Simulation summary

Crystal, Symmetry, Theory, Result, experimental value
V2O5, "P4/n, no. 85", r2SCAN meta-GGA, density 3.41 g/cm3; E_hull (compound itself excluded from the hull) -67 meV atom⁻¹; cohesive energy 5.84 eV atom⁻¹, "V2O5 (orthorhombic, Pmmn): cohesive energy 3802 kJ/mol (atomization energy at 0 K); V2O5 (shcherbinaite, Pmmn): density 3.36 g/cm³ (synthetic)"
NbOIBr, "C2, no. 5", r²SCAN+rVV10, density 5.27 g/cm3; E_hull (compound itself excluded from the hull) -4 meV atom⁻¹; cohesive energy 4.76 eV atom⁻¹, -
NaBaRhH6, F-43m, r2SCAN meta-GGA, density 3.80 g/cm3; E_hull (compound itself excluded from the hull) -25 meV atom⁻¹; cohesive energy 3.07 eV atom⁻¹, -
ZnV2O6, "P-1, no. 2", r2SCAN meta-GGA, density 4.36 g/cm3; E_hull (compound itself excluded from the hull) 9 meV atom⁻¹; cohesive energy 5.42 eV atom⁻¹, ZnV2O6 (C2): density 4350 kg/m³
Ag3NbSe4, "I-43m, no. 217", r²SCAN+rVV10, density 7.09 g/cm3; cohesive energy 3.69 eV atom⁻¹, -
Li9Y, P4/mmm, r2SCAN meta-GGA, density 1.14 g/cm3; E_hull (compound itself excluded from the hull) 42 meV atom⁻¹; cohesive energy 1.79 eV atom⁻¹; DOS(EF) 0.51 per eV per atom, -
ThW2O8, "I4/m, no. 87", r2SCAN meta-GGA, density 5.66 g/cm3; E_hull (compound itself excluded from the hull) 14 meV atom⁻¹, -
Y3Ag2Al7, "R-3m, no. 166", r2SCAN meta-GGA, density 4.80 g/cm3; E_hull (compound itself excluded from the hull) -30 meV atom⁻¹; cohesive energy 4.10 eV atom⁻¹; DOS(EF) 0.35 per eV per atom, -
CaZrF6, "P-1, no. 2", r2SCAN meta-GGA, density 4.07 g/cm3; E_hull (compound itself excluded from the hull) 11 meV atom⁻¹; cohesive energy 5.77 eV atom⁻¹, -
KSn2Br5, "I4/mcm, no. 140", r²SCAN+rVV10, density 4.56 g/cm3; E_hull (compound itself excluded from the hull) -15 meV atom⁻¹; cohesive energy 3.05 eV atom⁻¹, -
KZn4SnAs2, "R-3m, no. 166", r2SCAN meta-GGA, density 5.17 g/cm3; E_hull (compound itself excluded from the hull) 51 meV atom⁻¹; cohesive energy 2.23 eV atom⁻¹; DOS(EF) 0.12 per eV per atom, -
NaCa3N, P3m1, DFT (PBEsol), density 1.82 g/cm3; DOS(EF) 0.50 per eV per atom, -
NaTmHg2Tl4, "P4/mmm, no. 123", r2SCAN meta-GGA, density 11.48 g/cm3; E_hull (compound itself excluded from the hull) 67 meV atom⁻¹; DOS(EF) 0.45 per eV per atom, -
Au2SO4, C222, r2SCAN meta-GGA, density 7.80 g/cm3; E_hull (compound itself excluded from the hull) 104 meV atom⁻¹; cohesive energy 3.71 eV atom⁻¹, -
Cd2SbP2Br, "C2/c, no. 15", r²SCAN+rVV10, density 5.18 g/cm3; E_hull (compound itself excluded from the hull) 31 meV atom⁻¹; cohesive energy 2.68 eV atom⁻¹, -
Li2NiC, P6/mmm, r²SCAN+rVV10, density 3.00 g/cm3; cohesive energy 3.81 eV atom⁻¹; DOS(EF) 0.256 per eV per atom, -
Zr3In, Pm-3m, r2SCAN meta-GGA, density 7.25 g/cm3; E_hull (compound itself excluded from the hull) -43 meV atom⁻¹; cohesive energy 5.17 eV atom⁻¹; DOS(EF) 0.70 per eV per atom, -
CuInGe2P4, I-4, r2SCAN meta-GGA, density 4.51 g/cm3; E_hull (compound itself excluded from the hull) 2 meV atom⁻¹; cohesive energy 3.65 eV atom⁻¹, -
ilmenite-type ZnSnO3, -, r2SCAN meta-GGA, density 6.76 g/cm3; E_hull (compound itself excluded from the hull) 55 meV atom⁻¹; cohesive energy 4.37 eV atom⁻¹, -
Na3SbS3, R3m, r²SCAN+rVV10, density 2.63 g/cm3; E_hull (compound itself excluded from the hull) 85 meV atom⁻¹; cohesive energy 3.16 eV atom⁻¹, -
wurtzite MnO, P63mc, r2SCAN meta-GGA, density 4.58 g/cm3; cohesive energy 4.94 eV atom⁻¹, "MnO (manganosite, Fm-3m): density 5.44 g/cm³; MnO (rock-salt, Fm-3m): cohesive energy 4.75 eV per atom"
LaAu3In4, "P4/mmm, no. 123", r2SCAN meta-GGA, density 10.35 g/cm3; E_hull (compound itself excluded from the hull) 2 meV atom⁻¹; cohesive energy 3.53 eV atom⁻¹; DOS(EF) 0.42 per eV per atom, -
Rh6Cu3Al46, "I4, no. 79", r2SCAN meta-GGA, density 3.82 g/cm3; cohesive energy 4.07 eV atom⁻¹; DOS(EF) 0.264 per eV per atom, -
LiGeSbTe3, P3m1, r²SCAN+rVV10, density 5.85 g/cm3; E_hull (compound itself excluded from the hull) 34 meV atom⁻¹; cohesive energy 3.00 eV atom⁻¹, -